Computed values

Calculations on Zr₆AlN (R3̄, #148) with r²SCAN yield a B0 of 112 GPa.
With r²SCAN, we obtain for the 119Sn Mössbauer spectrum of SnGeF6 (Fm-3m) a chemical isomer shift of tin relative to SnO₂ or CaSnO₃ of 4.70 mm/s and a quadrupole splitting ΔEQ of Sn of 0.00 mm/s.
With r²SCAN, we obtain for CaZnSnF₆ (P312, #149) a formation enthalpy of -2.97 eV per atom.
Calculations on VCrRuGa (F4̄3m, #216) with r²SCAN yield a logarithmic volume derivative of the magnetic moment of 1.59 and a bulk modulus of 187 GPa.